Formula & Case & Method & Result \\
\hline
one copper atom on an unsupported 1H-phase MoTe2 monolayer with one tellurium vacancy on the upper side & at its adsorption site for approach from above & r2SCAN+rVV10 & net Bader charge of Cu -0.10 e; Cu magnetic moment (Hirshfeld) 0.11 μB; net spin moment 1 μB; d_min(Cu–Mo) 2.56 angstrom \\
gaseous tetraisopropoxotitanium (Ti(OiPr)4) & O atom (bonded to C and Ti; one of 4 alike), isolated, in vacuum & r2SCAN+rVV10 & oxygen–carbon bond length 1.41 angstrom; oxygen–titanium bond length 1.80 angstrom \\